At the r2SCAN+rVV10 level, the etch step *RuO3 + *F → RuO3F(g) (the Ru is an adatom, and takes F from the terrace) on (10$\bar{1}$0) surface of ruthenium carrying 4.4 F per nm² on the terrace (surface area of 0.92 nm² per cell) (remark: its electronic state is in doubt; r2SCAN+rVV10's magnetism here may be an artefact; the saddle may be that of another motion) shows a Ru-F distance at the transition state (a bond that the reaction forms) of 3.21 Å, a Ru-F distance at the transition state (a bond that the reaction breaks, shorter of two) of 2.72 Å, a Ru-F distance at the transition state (a bond that the reaction breaks, longer of two) of 3.17 Å and a lower bound on the transition state's imaginary frequency of 101 cm-1.